At the r2SCAN+rVV10 on rescaled r2SCAN geometries level, F at an interstitial site (F(i)) in cubic NZr [Fm-3m, cubic] (under 1 bar of F2, if no compound forms) (remark: not checked against measurements; beyond the dilute limit, so only a formal value) shows a log10 of the solubility in F atoms per host atom (100 °C) of -1.1. According to r²SCAN, F at an interstitial site (F(i)) in hexagonal Si2Ta [P6222, hexagonal] (under 1 bar each of HF and H2, if no compound forms) (remark: not checked against measurements) has a log10 of the solubility in F atoms per host atom (100 °C) of -54.5, a log10 of the solubility in F atoms per host atom (400 °C) of -32.3 and a log10 of the solubility in F atoms per host atom (800 °C) of -21.8. According to r2SCAN+rVV10 on rescaled r2SCAN geometries, F at an interstitial site (F(i)) in orthorhombic SiTi [Pnma, orthorhombic] (under 1 bar of F2, if no compound forms) (remark: not checked against measurements; beyond the dilute limit, so only a formal value) has a log10 of the solubility in F atoms per host atom (100 °C) of 3.7, a log10 of the solubility in F atoms per host atom (400 °C) of -0.1 and a log10 of the solubility in F atoms per host atom (800 °C) of -1.7. According to RPBE on rescaled r2SCAN geometries, F at an interstitial site (F(i)) in hexagonal Pd2Si [P-62m, hexagonal] (under 1 bar each of HF and H2, if no compound forms) (remark: not checked against measurements) has a log10 of the solubility in F atoms per host atom (100 °C) of -28.7, a log10 of the solubility in F atoms per host atom (400 °C) of -18.0 and a log10 of the solubility in F atoms per host atom (800 °C) of -12.9. At the r²SCAN level, F at a vacancy trap site in hexagonal Ti [P63/mmc, hexagonal] (vacancies in equilibrium, under 1 bar of F2, if no compound forms) (remark: not checked against measurements; beyond the dilute limit, so only a formal value) shows a log10 of the solubility in F atoms per host atom (100 °C) of 27.0, a log10 of the solubility in F atoms per host atom (400 °C) of 13.4 and a log10 of the solubility in F atoms per host atom (800 °C) of 7.2. At the r²SCAN level, interstitial F in Ni2Si [Pnma] (under 1 bar of F2, if no compound forms) (remark: not checked against measurements) shows a log10 of the solubility in F atoms per host atom (100 °C) of -19.0, a log10 of the solubility in F atoms per host atom (400 °C) of -12.5 and a log10 of the solubility in F atoms per host atom (800 °C) of -9.4. At the PBEsol on rescaled r2SCAN geometries level, F at an interstitial site (F(i)) in hexagonal NTa [P-62m, hexagonal] (under 1 bar each of HF and H2, if no compound forms) (remark: not checked against measurements) shows a log10 of the solubility in F atoms per host atom (100 °C) of -32.2, a log10 of the solubility in F atoms per host atom (400 °C) of -20.3 and a log10 of the solubility in F atoms per host atom (800 °C) of -14.7. According to r²SCAN, F at an interstitial site (F(i)) in tetragonal Al3Ru2 [I4/mmm, tetragonal] (under 1 bar of F2, if no compound forms) (remark: not checked against measurements) has a log10 of the solubility in F atoms per host atom (800 °C) of -2.2.